compound & space group & theory & result \\
\hline
Cu2PtAl intermetallic & F-43m & DFT (r2SCAN) & Cu 3d electron count per atom (filled states) 9.8; occupied Cu 3d band center relative to the Fermi level -3.15 eV; Pt 5d electron count per atom (filled states) 9.2; occupied Pt 5d band center relative to the Fermi level -4.04 eV; Al 3p electron count per atom (filled states) 2.6; occupied Al 3p band center relative to the Fermi level -4.35 eV \\
PbAu2F8 (lead gold fluoride) & I422 & DFT (r2SCAN) & Pb 6s electron count per atom (filled states) 1.9; barycentre of the filled part of the Pb 6s band referenced to the valence band edge Ev -4.29 eV; Pb 6p electron count per atom (filled states) 0.6; barycentre of the filled part of the Pb 6p band referenced to the valence band edge Ev -3.73 eV; Au 5d electron count per atom (filled states) 8.6; barycentre of the filled part of the Au 5d band referenced to the valence band edge Ev -2.88 eV \\